Calculated properties

Q: What does HSE06 hybrid DFT give for CsInS2 (C2/c) (in the unit cell of CsGaS2)?
A: The theoretical band gap is 3.69 eV.

Task: estimate the HSE06 hybrid DFT result for Au2NiIn (I-4m2) (remark: doubtful: it includes the strain energy of another functional's geometry).
Answer: formation energy -0.09 eV atom⁻¹

Task: estimate the vdW-DF-cx result for Rb4AuBr3 (Cmmm).
Answer: theoretical band gap 3.54 eV

Q: What does DFT-LDA give for Cu2Ag2SnSb (P4mm)?
A: The atomic volume is 17.3 Å^3/atom.